breakdown of CH2CNC already adsorbed on nickel (111) into CH2C* and CN* | r2SCAN+rVV10//rev-vdW-DF2 (remark: not checked against measurements) | reaction energy with each species adsorbed separately -0.79 eV